Computed values

crystal & symmetry & functional & mean atomic volume [Å³/atom] \\
\hline
Pb₂HgSnTeSe₃ & Pm, No. 6 & PET-MAD-S 1.6 (machine-learned potential) & 29.3 \\
iron bismuth tin oxide FeBi₂SnO₆ & P2₁/c, No. 14 & SevenNet-0 (machine-learned potential) & 13.4 \\
calcium copper oxide CaCuO₂ & Cmmm, No. 65 & GGA-PBEsol & 11.5 \\
Ir₃Pd₅ intermetallic & Cmmm, No. 65 & r²SCAN & 14.6 \\